First-principles data

Compound  Symmetry  Functional  Remark  Bulk modulus [GPa]
cobalt nickel gallium germanide (Co3NiGa4Ge4)  I-42m  PET-OMat-S (machine-learned potential)  not the ground state  111